DFT results

Within r²SCAN with HSE06 band edges, Sr on Sc's site in Sr2ScGaS5 (Cmc21) (in the growth that favours it most) (remark: further charges may be stable) is found to have an energy of formation for net charge +1 with the electron chemical potential at the VBM of 1.91 eV, an energy of formation for net charge 0 with the electron chemical potential at the VBM of 1.69 eV and an energy of formation for net charge -1 with the electron chemical potential at the VBM of 2.24 eV.

Within r²SCAN+rVV10, hole self-trapping in monoclinic BiInTeS₂ (P2₁/m, No. 11) is found to have an energy gain of the trapped state over the delocalized state of 0.03 eV, a level position above the VBM of 0.68 eV and a strain energy of the distorted lattice of 0.65 eV.

A Ti vacancy (VTi) in monoclinic Ti₂Pt₂SnSi (Pm, No. 6) (1b position, fractional coordinates 0.63, 0.5, 0.88) was studied in DD-RSH-CAM, where its ε(2-/-) − E_v equals 0.39 eV, its E_c − ε(2-/-) equals 0.83 eV, its ε(3-/2-) − E_v equals 0.54 eV, its E_c − ε(3-/2-) equals 0.68 eV, its ε(4-/3-) − E_v equals 0.65 eV and its E_c − ε(4-/3-) equals 0.57 eV.

Within r²SCAN with HSE06 band edges, an Ag vacancy (VAg) in triclinic AgBi₃O₂(PO₄)₂ (P1, No. 1) (remark: further charges may be stable) is found to have an ε(-/0) − E_v of 1.16 eV and an E_c − ε(-/0) of 2.56 eV.